Calculated properties

Ag2Cd intermetallic [Immm, orthorhombic], (100) face, 9.1 Å thick film | DFT-PBE | work function φ 4.04 eV
CGeSi4 [Imm2, orthorhombic] | DFT (LDA) (remark: doubtful: it includes the strain energy of another functional's geometry) | formation energy from the elements 0.26 eV/atom
zirconium dioxide (ZrO2) [Pnma, orthorhombic], Pd_Zr, substituted fraction x = 1/8 | DFT-PBE | a-axis length 6.328 Å | b 3.993 Å | length of lattice vector c 9.821 Å | average distance from the impurity site to the 5 nearest atoms 1.982 Å | relative change in volume per atom -3.883 %
IrCuAl4 intermetallic [I422, tetragonal], Va_Cu^0, 24-atom simulation cell | DFT-r2SCAN | DOS near E_F (about ±0.4 eV) 0.382 states/eV per atom